1. orthorhombic KAuNpS₃ in Cmcm, #63: r2SCAN+rVV10 sizes of spin moments (with spin-orbit coupling, Np) 2.84 μB
2. rhombohedral RbNp(AsO₄)₂ in R3̄, #148: r2SCAN+U sizes of spin moments (with spin-orbit coupling, Np) 1.75 μB, net spin moment (with spin-orbit coupling) 1.90 μB per formula unit
3. monoclinic Cs₃PaU₂Se₆ in C2/m, #12: r2SCAN+rVV10 sizes of spin moments (with spin-orbit coupling, Pa) 1.11 μB, sizes of spin moments (with spin-orbit coupling, U) 2.52 μB
4. tetragonal RbPaV₂O₇ in P4/mmm, #123: r2SCAN sizes of spin moments (with spin-orbit coupling, V) 0.62 μB